First-principles data

The (110) surface of NdMg4Ga2 (P42/mnm) was studied in r²SCAN, where its surface energy σ equals 0.93 J m-2.

Within r2SCAN+rVV10, a (10-1)-oriented surface of InSbSe$_{3}$ (P2$_{1}$/m, #11) is found to have a surface energy σ of 0.33 J m-2.

Within r²SCAN, a (100)-oriented surface of spinel CuCr$_{2}$Te$_{4}$ is found to have a surface energy σ of 0.57 J m-2.

A (111)-oriented surface of Rh$_{6}$In$_{2}$Si (Fm-3m, #225) was studied in r²SCAN, where its surface energy σ equals 1.67 J m-2.

A (010)-oriented surface of Ta$_{2}$Pt$_{3}$Se$_{8}$ (Pbam, #55) was studied in r²SCAN, where its surface energy σ equals 0.22 J m-2.

A (112)-oriented surface of K$_{2}$CuCl$_{5}$ (I4mm, #107) was studied in r2SCAN+rVV10 (remark: may be polar), where its surface energy σ equals 0.24 J m-2.

Within r2SCAN+rVV10, a (21-30)-oriented surface of bromellite (BeO) is found to have a surface energy σ of 1.85 J m-2.

Within r2SCAN+rVV10, the (10-1) surface of CsSbAsS4 (P-1) is found to have a surface energy σ of 0.22 J m-2.